DFT results

PBEsol run on VSn2S6, nanosheet finished: work function = 6.00 eV